First-principles data

NaBi, (110)-cut slab, ~12 Å thick ({100} of the parent cubic lattice) by r²SCAN → work function 3.55 eV
FeNiB2 (100) surface in Pmn21, film thickness 6.1 Å by RPBE (remark: doubtful) → density of states within about 0.2 eV of the Fermi level 0.528 states/eV per atom
HfTiGe2O8 in Immm, point defect V_O^{0} (next to 2 Ge and 1 Ti), calculated in a cell of 36 atoms by r²SCAN → mean outward shift of the defect site's first shell of neighbours 0.116 Å, largest shift of a host atom 0.396 Å
Mg4SeSTe2 in Pm by GGA-PBEsol → volume 28.4 Å³/atom
In3As2Sb in P1, point defect As_Sb^{0} (site 2 of 2), calculated in a cell of 24 atoms by BLYP → theoretical gap between filled and empty levels 0.000 eV
wurtzite AlN in P63mc, (11-20) surface, 6.3 Å film by r²SCAN+D4 → surface energy 2.70 J/m2
Cu6BrF2I3 in P31m by GGA-PBEsol → formation energy -0.36 eV/atom
Ca2Ge (dicalcium germanide) in Pnma, (010) facet, film thickness 7.2 Å by HSE → ionization energy 3.37 eV